Simulation summary

When Zr6RuSi2 in P-62m, hexagonal is calculated with PBEsol+DMFT, the largest paramagnetic-state d-shell local moment at long times is 0.058 μ_B, the max. d-shell μ_inst is 1.498 μ_B and the m*/m_band is 1.012. When Fe3Zn in R-3m, rhombohedral is calculated with PBEsol+DMFT, the largest paramagnetic-state d-shell local moment at long times is 0.965 μ_B, the max. d-shell μ_inst is 2.021 μ_B and the m*/m_band is 2.240. We ran PBEsol+DMFT on CuWS4 in P2/c, monoclinic and found that its largest paramagnetic-state d-shell local moment at long times is 0.010 μ_B, its max. d-shell μ_inst is 0.309 μ_B and its m*/m_band is 1.001. When ordered TiS0.5Se1.25Te0.25 in P3m1, trigonal (in the Zr4S2Se5Te lattice) is calculated with PBEsol+DMFT, the largest paramagnetic-state d-shell local moment at long times is 0.085 μ_B and the max. d-shell μ_inst is 1.490 μ_B. We ran PBEsol+DMFT on TaWCo6 in Pmm2, orthorhombic (biaxially strained by +2% in the (001) plane) and found that its largest paramagnetic-state d-shell local moment at long times is 0.413 μ_B, its max. d-shell μ_inst is 1.485 μ_B and its m*/m_band is 1.587. We ran PBEsol+DMFT on Ni2Cu in P-3m1, trigonal (biaxially strained by +1.5% in the (0001) plane) and found that its largest paramagnetic-state d-shell local moment at long times is 0.297 μ_B, its max. d-shell μ_inst is 1.021 μ_B and its m*/m_band is 2.223. When Fe3CoPd4 in C2/m, monoclinic is calculated with PBEsol+DMFT, the largest paramagnetic-state d-shell local moment at long times is 2.749 μ_B and the max. d-shell μ_inst is 2.904 μ_B. We ran PBEsol+DMFT on Mn2PtNi6 in C2/m, monoclinic and found that its largest paramagnetic-state d-shell local moment at long times is 3.565 μ_B and its max. d-shell μ_inst is 3.721 μ_B. When MnCdS2 in P-4m2, tetragonal (in the MnCoS2 lattice) is calculated with PBEsol+DMFT, the largest paramagnetic-state d-shell local moment at long times is 4.491 μ_B and the max. d-shell μ_inst is 4.548 μ_B. When CrSiO3 in Pmma, orthorhombic is calculated with PBEsol+DMFT (remark: not the ground state), the largest paramagnetic-state d-shell local moment at long times is 3.899 μ_B and the max. d-shell μ_inst is 3.951 μ_B. When Pt4CoRhCu8 in P2/m, monoclinic is calculated with PBEsol+DMFT, the largest paramagnetic-state d-shell local moment at long times is 1.439 μ_B, the max. d-shell μ_inst is 1.831 μ_B and the m*/m_band is 2.546. When FeIrCuZn in F-43m, cubic is calculated with PBEsol+DMFT, the largest paramagnetic-state d-shell local moment at long times is 2.515 μ_B and the max. d-shell μ_inst is 2.722 μ_B. When CdV2S6 in C2/m, monoclinic is calculated with PBEsol+DMFT, the largest paramagnetic-state d-shell local moment at long times is 0.163 μ_B, the max. d-shell μ_inst is 1.752 μ_B and the m*/m_band is 1.169. When MnCr6Ga6 in Immm is calculated with PBEsol+DMFT, the largest paramagnetic-state d-shell local moment at long times is 3.549 μ_B and the max. d-shell μ_inst is 3.703 μ_B. We ran PBEsol+DMFT on MoRuIrO6 in P-3m1, trigonal and found that its largest paramagnetic-state d-shell local moment at long times is 1.846 μ_B and its max. d-shell μ_inst is 2.176 μ_B. When YRu4Si6 in I-42m, tetragonal (under uniaxial strain of -4.5% in the [110] direction, other dimensions fixed) is calculated with PBEsol+DMFT, the largest paramagnetic-state d-shell local moment at long times is 0.071 μ_B, the max. d-shell μ_inst is 1.407 μ_B and the m*/m_band is 1.058.